Calculated properties

hydroxyl-terminated wurtzite ZnO(0001) with bridging OH at a surface density of 5.6 nm⁻², surface Zn atom (bonded to 5 O; 1.1 Å below the adsorbate-free surface's top heavy atom) beside intact adsorbed N2H4, surface concentration Γ = 0.92 nm⁻² by r2SCAN ΔSCF on r2SCAN+rVV10 geometries (remark: the slab has an unscreened polarization field; the slab's own field lowers the top's lines by roughly 0.2 eV against the substrate's; its calibration, in a metal, may not carry over; a bond of the surface opens) -> Zn 2p3/2 core-level binding energy (CLBE, from the surface's pre-adsorption vacuum level, aligned to one measured peak) 1024.21 eV